Sb2Se2Te (C2/m) by r²SCANh => computed energy band gap 0.43 eV
Ga4Mn (R-3m), vanadium incorporated on the Ga sublattice, 1 in 24 by DFT (PBEsol) => a-axis lattice constant 7.795 angstrom, c-axis lattice parameter 4.776 angstrom, ⟨d⟩ from the doped site to its 2 NNs 2.432 angstrom, relative change in mean atomic volume -0.310 %
BiMg4Sn3Sr2 (P-4m2), neutral Mg vacancy (site 2 of 3), 30-atom cell by HSE06 hybrid DFT (remark: doubtful) => electronic density of states near the Fermi level (within about 0.4 eV) 0.243 states/eV per atom
Au4Cu4Sn(001) (I4/m), 8.7 Å film by DFT (PBEsol) => mean nearest-neighbour distance 2.575 angstrom, film thickness measured between the outermost atomic centers 6.620 angstrom, minimum interatomic distance 2.473 angstrom
CN4Si2 (Pc), Mg incorporated on the Si sublattice, 1 in 8 by HSE06 hybrid DFT (remark: doubtful: it includes the strain energy of another functional's geometry) => substitution energy 5.21 eV
barite-type ClO4Tl(100), 9.3 Å film by DFT (PBEsol) => E_vac − E_VBM 7.24 eV
Ag2SiTe4Zn (I-42m), Sb incorporated on the Si sublattice, 1 in 5 by r2SCAN meta-GGA (remark: doubtful) => total magnetization of the cell 0.253 μ_B, maximum local spin moment 0.031 μ_B
C6MoSi4W (P3m1), neutral C vacancy (site 5 of 6), 48-atom cell by HSE06 hybrid DFT => electronic density of states near the Fermi level (within about 0.4 eV) 0.216 states/eV per atom
HfS2SnTe2 (P2/m), 2D sheet, 1 layer by SOGGA (remark: doubtful: it includes the strain energy of another functional's geometry) => enthalpy of formation -0.61 eV per atom
Ga3In2PSb4 (Cm), neutral Sb vacancy (next to 3 Ga and 1 In), 30-atom cell by r²SCANh => maximum local spin moment 0.085 μ_B
InNa3O8P2 (C2/m), Ge incorporated on the P sublattice, 1 in 8 by r²SCAN0 (remark: doubtful) => computed maximum bandgap in the neighbourhood of the Fermi energy 3.679 eV
CaScSe2(10-10) (R-3m), 4.5 Å film by r²SCAN+SOC (remark: doubtful: it includes the strain energy of another functional's geometry) => specific surface energy 0.84 J m⁻²
In3MgSc4 (Pmma), Ta incorporated on the Sc sublattice (site 2 of 2), 1 in 16 by HSE06 hybrid DFT => electronic density of states near the Fermi level (within about 0.4 eV) 0.535 states/eV per atom
CHf2Zn(001) (Cmcm), 4.5 Å film by HSE06 hybrid DFT => workfunction 3.38 eV
Al4Fe4Ga4Sc (I4/mmm), Tl incorporated on the Al sublattice, 25% Tl by TM => electronic density of states near the Fermi level (within about 0.4 eV) 0.530 states/eV per atom, spin polarisation near the Fermi level -30.45 %, total magnetization of the cell 5.851 μ_B, maximum local spin moment 1.584 μ_B
PdNi (C2/m), (001) surface, 4.3 Å film by DFT (PBEsol) => mean nearest-neighbour distance 2.446 angstrom, film thickness measured between the outermost atomic centers 2.644 angstrom, minimum interatomic distance 2.446 angstrom